DFT results

CaPd2Ag4 in I4/mmm, neutral Ag vacancy, 28-atom cell
functional: DFT (r2SCAN)
mean radial shift ⟨Δr⟩ of the defect's first neighbours (negative if inward): -0.142 Å
maximum atomic displacement in the host lattice: 1.198 Å

Ba2Au3Sn4Ge in P-4m2, neutral Ge-on-Sn antisite (site 1 of 3), 30-atom cell
functional: DFT (r2SCAN)
mean radial shift ⟨Δr⟩ of the defect's first neighbours (negative if inward): -0.114 Å
maximum atomic displacement in the host lattice: 0.114 Å

stishovite (SiO2) in #136, neutral O vacancy (V_O), 24-atom simulation cell
functional: DFT (r2SCAN)
mean radial shift ⟨Δr⟩ of the defect's first neighbours (negative if inward): -0.046 Å
maximum atomic displacement in the host lattice: 0.080 Å

cubic BaCaMgZn in #216, neutral antisite Mg on the Ca sublattice (Mg_Ca), 32-atom simulation cell
functional: DFT (r2SCAN)
mean radial shift ⟨Δr⟩ of the defect's first neighbours (negative if inward): -0.150 Å
maximum atomic displacement in the host lattice: 0.196 Å

α-LiNbWO6, neutral antisite Nb on the W sublattice (Nb_W), 36-atom simulation cell
functional: DFT (r2SCAN)
mean radial shift ⟨Δr⟩ of the defect's first neighbours (negative if inward): 0.065 Å
maximum atomic displacement in the host lattice: 0.104 Å

tetragonal ordered Ni3In0.5Ga0.5 in #123, neutral antisite Ga on the In sublattice (Ga_In), 32-atom simulation cell
functional: DFT (r2SCAN)
mean radial shift ⟨Δr⟩ of the defect's first neighbours (negative if inward): -0.066 Å
maximum atomic displacement in the host lattice: 0.084 Å

tetragonal Sc4WRu5 in #123, neutral antisite Sc on the W sublattice (Sc_W), 40-atom simulation cell
functional: DFT (r2SCAN)
mean radial shift ⟨Δr⟩ of the defect's first neighbours (negative if inward): 0.046 Å
maximum atomic displacement in the host lattice: 0.050 Å

orthorhombic PdAu2Ag5 in #55, neutral Au vacancy (V_Au), 32-atom simulation cell
functional: DFT (r2SCAN)
mean radial shift ⟨Δr⟩ of the defect's first neighbours (negative if inward): -0.035 Å
maximum atomic displacement in the host lattice: 0.142 Å